Simulation summary

Formula & Symmetry & Theory & Electron effective mass m_n* (density of states) [m_e] & Effective density of states in the conduction band at room temperature [cm^-3] & Energy separation to the next conduction band [eV] & m_h* [m_e] & m*_DOS,h [m_e] & Hole effective density of states (Nv) at room temperature [cm^-3] \\
\hline
magnesium molybdenum nitride Mg3MoN4 & Pmn21 & r2SCAN & 8.7 & 6.4e+20 & 0.00 & 2.3 & 4.3 & 2.2e+20 \\
C46H26Cl6 & P-1 & r2SCAN+rVV10 & 2.4 & 9.4e+19 & 1.90 & 0.24 & 2.8 & 1.2e+20 \\